DFT results

According to vdW-DF-cx, Zr4Co4AlGa (space group No. 12) (remark: doubtful: it includes the strain energy of another functional's geometry) has a formation energy from the elements of -0.5 eV/atom.
According to OFR2, AgNaIn2Te4 (space group No. 121) has a formation energy from the elements of -0.4 eV/atom.
According to TPSS, Mg3S2Te (space group No. 71) (remark: doubtful: it includes the strain energy of another functional's geometry) has a formation energy from the elements of -1.3 eV/atom.
According to DFT (LDA), Co2IrNi (space group No. 123) (remark: doubtful: it includes the strain energy of another functional's geometry) has a formation energy from the elements of 0.0 eV/atom.